First-principles data

benzaldehyde adsorbed on bare W(110), molecular adsorption, coverage 0.88 nm⁻² by r2SCAN+rVV10 => shortest C-W bond length between adsorbate and surface 2.18 angstrom, shortest O-W bond length between adsorbate and surface 1.97 angstrom, largest-magnitude change in C-O bond length on adsorption (signed) 0.166 angstrom, maximum adsorption-induced C–C bond length change 0.076 angstrom, largest-magnitude change in C-H bond length on adsorption (signed) 0.024 angstrom